Computed values

| Compound | Symmetry | System | Functional | Remark | Result |
|---|---|---|---|---|---|
| bare W(110) | - | reaction [C2H5O]* + Ru(tmm)(CO)3 → [C2H5O]Ru(tmm)(CO)2* + CO (Ru(tmm)(CO)3 = tricarbonyl(trimethylenemethane)ruthenium) at a full inhibitor layer of ethanol (bound by EtOH → C2H5O* + ½ H2; 6.7 per nm²), 1.48 nm² cell, gas at 10 Pa | transition-state theory on rev-vdW-DF2//r2SCAN+rVV10 | not checked against measurements; from a constrained structure, not a true saddle; the final products' energy is unknown; with estimated vibrations | log10(net TOF / s⁻¹) at 150 °C, without competing reactions -63.9; log10(net TOF / s⁻¹) at 250 °C, without competing reactions -52.5; log10(net TOF / s⁻¹) at 350 °C, without competing reactions -44.6 |
| R-stacked bilayer WSe₂ sliding from the AbA BcB to the AbA CaC configuration | - | out-of-plane pressure of 2 GPa, stacking labeled bottom to top, anions in uppercase | rev-vdW-DF2 | not checked against measurements; sensitive to the choice of valence shells | sliding energy barrier 29.48 meV per unit cell; energy barrier per unit area for interlayer sliding 3.128 meV Å⁻²; maximum interlayer shear stress 827 MPa |
| wurtzite AlN | P6₃mc | substitutional carbon impurity at the nitrogen site complexed with a missing nitrogen atom (CN–VN), charge 0, atom: C with 4 Al at 1.86 to 1.94 Å, part of the defect | r2SCAN ΔSCF | such values missed their lab check | C 1s core-level binding energy shift relative to substitutional C on the N site in charge state -1 0.79 eV; initial-state term of ΔEB(C 1s) (reference: C on the N site, defect charge -1) 0.92 eV; C 1s XPS shift due to final-state effects (referenced to carbon substituting for nitrogen in the -1 charge state) -0.13 eV |
| a-SiO₂ slab with 4.1 surface OH per nm² | - | trichloro(cyclopentadienyl)hafnium adsorbed on a full inhibitor layer of acetic acid (bound by AcOH + OH* → C2H3O2* + H2O; 3.4 per nm²), cell footprint 1.45 nm² | transition-state theory on rev-vdW-DF2//r2SCAN+rVV10 | not checked against measurements; one patch of a glass that a learned potential made; the slab has a lower form; with estimated vibrations | Arrhenius activation energy of molecular desorption at 250 °C 0.73 eV; log10 of the molecular desorption rate constant in s⁻¹ at 150 °C 10.8; log10 of the molecular desorption rate constant in s⁻¹ at 250 °C 12.5 |
| the reaction H2O* + I* → HI* + OH* on Ru/Si-terminated CsCl-type RuSi(110) | - | - | rev-vdW-DF2 | not checked against measurements | surface reaction energy ΔE, each adsorbate in its own cell 1.07 eV |
| SiO2 on Si(001) (model 3) | - | Si vacancy (charge -2; 8.8 Å into the Si from the interface; nearest its centre are Si at 1.0 Å, Si at 2.1 Å and Si at 2.1 Å) in a stack | PBEsol on HSE06 geometries | atoms' shifts narrowly missed their lab check; one small model of the interface; the carrier is trapped on other atoms nearby | initial-state Si 2p binding energy shift due to the defect, for a single atom 3.6 Å from the defect centre -0.36 eV; defect-induced Si 2p XPS binding energy shift in the initial-state approximation for an atom located 3.7 Å from the center of the defect, ranked 3rd of the 3 types there in descending order of value -0.93 eV; initial-state contribution to the defect-induced Si 2p binding-energy shift ΔEB of an individual atom 3.7 Å from the defect center (algebraically 2nd highest of 3 distinct shifts at that distance) -0.39 eV; change in Si 2p binding energy on introducing the defect (initial-state model, single-atom value, highest among 3 kinds of site 3.7 Å from the defect centre) -0.33 eV; defect-induced Si 2p BE shift without final-state effects (mean of 4 atoms 3.8 Å from the defect center) -0.61 eV; defect-induced Si 2p BE shift without final-state effects (mean of 2 atoms 3.9 Å from the defect center) -0.61 eV |
| Mg2Cu3Si | P63/mmc | - | RPBE + Boltzmann transport | the same calculation in r2SCAN missed its lab check | EMFP at 295 K, ∥ a (ρλ product / phonon-limited resistivity) 17.6 nm; electron mean free path in the c direction at 295 K, as the ρλ product over the electron-phonon resistivity 18.6 nm; current-weighted electron mean free path along the a axis at 295 K 19.2 nm; electron mean free path along [001], weighted by contribution to the current, at 295 K 19.1 nm |
| supported Sn_6 cluster on bare α-Al₂O₃(0001) | - | lowest-energy structure found, unreacted with the surface | rev-vdW-DF2 | the same calculation in r2SCAN+rVV10 missed its lab check; the program warned about an electronic state | average binding energy per atom of the supported cluster, free-atom reference (positive = bound) 3.04 eV |
| NH₂ adlayer on the Cu(111) surface | - | 0.9 nm² of surface per periodic cell | rev-vdW-DF2 | - | WF at 8.9 per nm² 3.37 eV; average net Bader charge on each adsorbate at 8.9 nm^-2 -0.46 e; WF at 11.1 per nm² 3.96 eV; average net Bader charge on each adsorbate at 11.1 nm^-2 -0.43 e; WF at 13.3 per nm² 3.69 eV; average net Bader charge on each adsorbate at 13.3 nm^-2 -0.42 e |
| cyclo[CCCH2CHCHCCHCH] adsorbed on Rh(111) | - | - | r2SCAN+rVV10//rev-vdW-DF2 | the same calculation in rev-vdW-DF2 missed its lab check; the slab's lower magnetic state isn't used | formation energy referenced to gas-phase CH₄ and H₂ 8.66 eV |
| (010) surface of non-polar orthorhombic (Pbcn) Hf0.5Zr0.5O2 | - | with water at a chemical potential of -1.0 eV from a free molecule's energy at 0 K, lowest termination found | r2SCAN+rVV10 | not checked against measurements | water coverage 7.8 H2O per nm² |
| bare Al(111) slab | - | Cl atom (in Cl2MoO2; bonded to Mo) of reacted MoO2Cl2 (split into ClMo (on Al), 2 × O (on Al) and Cl (on Al)), surface concentration Γ = 0.91 nm⁻² | r2SCAN ΔSCF on r2SCAN+rVV10 geometries | not checked against measurements; other products may be lower | Cl 2p3/2 XPS chemical shift referenced to Cl bonded to Mo in the free MoO₂Cl₂ molecule after addition of the adsorbate-free surface's work function -4.32 eV; ΔBE_initial(Cl 2p3/2) vs. Cl bonded to Mo in MoO₂Cl₂(g), with Φ of the adsorbate-free surface added -1.82 eV; Cl 2p3/2 final-state shift (screening part only) vs. Mo-bonded Cl in MoO₂Cl₂(g), after adding the adsorbate-free surface work function -2.50 eV |
| zinc blende GaN with Zn on 4.17% of the cation sites and Nb on 2.08% of the cation sites | - | stress-free, one quasi-random Ga45Zn2NbN48 cell | r2SCAN+rVV10 | - | N effective coordination number 4.0; mean bond distance of N to its bonded neighbours 1.947 Å |
| CuAu-ordered Ga₀.₅Al₀.₅As | - | substitutional zirconium impurity at the gallium site (ZrGa), ordered alloy | r2SCAN with HSE06 band edges | such peaks were too low in GaN; this method missed its lab check on levels | emission maximum assuming radiative hole capture by a center of charge 0 1.12 eV |
| layered Ruddlesden-Popper perovskite Ba₃Zr₂O₇ | - | SG I4/mmm, stress = 0, ideal RP axes a ≤ b | PBEsol on r2SCAN+rVV10 geometries | this method missed its lab check; functionals give different space groups | electronic dielectric constant along a 4.66; ε∞ (E ∥ b) 4.66; high-frequency dielectric constant along c 4.73 |
| cubic Au₂HfAl | Fm-3m | r2SCAN-optimized geometry | r2SCAN+SOC | the lattice has imaginary phonons at 295 K in one or more functionals | ⟨vF⟩ 9.44 ×10⁵ m/s |
| reaction Hf(cyclo[CCHCHCHCH])* → Hf* + cyclo[CCHCHCHCH]* on Hf/N-terminated HfN(100) | - | - | rev-vdW-DF2 | this method missed its lab check; the program warned about an electronic state; DFT didn't follow the whole path | activation barrier relative to the adsorbed reactant 1.96 eV |
| Ru | P63/mmc | F migration by the interstitial mechanism, at the highest saddle for diffusion along [001], F next to 3 Ru | DFT (r2SCAN) | rough, from a coarse k-mesh | relaxation volume ΔV_rel 13.1 Å³ |
| gas-phase reaction Al(Me-amd)(CH3)2 → Al(CH3)3 + CH3NCNCH3 | - | Me-amd: N,N'-dimethylacetamidinate | PBE0-D3(BJ) | the same calculation in ωB97M-V missed its lab check on main-group barriers; the saddle lies below the separated products; a bond opens before this saddle, over an unknown barrier | activation enthalpy at 298 K (one step) 247.7 kJ mol⁻¹; single-step activation entropy at 298 K and 1 bar 10 J/(mol K) |
| amorphous InGaZnO4 of low density (4.75 g/cm³) | - | O atom (bonded to 2 In and 1 Ga; 3.14 Å from the defect) at interstitial H (charge -1; as a hydroxyl; nearest metals Zn at 2.5 Å, In at 2.9 Å, Ga at 3.3 Å, Ga at 3.4 Å and Zn at 3.6 Å) | DFT (r2SCAN) | not checked against measurements; a learned potential made the glass; it may ionize in a larger cell; metals trap two of the electrons, and in HSE06 such forms are almost never as stable as charge +1; without the cell's charged background, about 0.2 eV higher per unit of positive charge; with the core hole its sign may differ | initial-state ΔBE(O 1s) vs. the O mean in the defect-free film -0.33 eV; initial-state contribution to the O 1s binding energy shift, referenced to the same atom with no defect present -0.46 eV |
| the gas-phase dissociative ionization e⁻ + GeClBr3 → GeBr3 + Cl⁺ + 2 e⁻ | - | - | ωB97M-V//ωB97X-D3(BJ) | not checked against measurements | minimum energy thermochemically required for the reaction at 0 K 16.62 eV |
| gas-phase reaction SiMe3(hmds) → SiMe3 + hmds | - | hmds: bis(trimethylsilyl)amido | a collision-limit estimate on ωB97M(2)//PBE0-D3(BJ) | not checked against measurements | log10(k∞,max/s⁻¹) at 200 °C -29.0; log10(k∞,max/s⁻¹) at 300 °C -20.1; log10(k∞,max/s⁻¹) at 400 °C -13.9 |
| B2 CaCd | Pm-3m | r2SCAN structure | LAK | - | resistivity–mean free path product, constant-λ approximation 10.5 ×10⁻¹⁶ Ω m² |
| isolated neutral Rb–Ag atom pair | - | lowest-energy electronic solution found, classical scattering integral over the repulsive part of the pair potential, Ag impact on Rb at rest, energy as E_lab | scalar-relativistic r2SCAN | not checked against measurements | nuclear stopping power per unit atomic number density at 226 eV 536 eV Å²; nuclear stopping power per unit atomic number density at 679 eV 1030 eV Å²; nuclear stopping power per unit atomic number density at 2262 eV 1950 eV Å²; nuclear stopping power per unit atomic number density at 6786 eV 3050 eV Å² |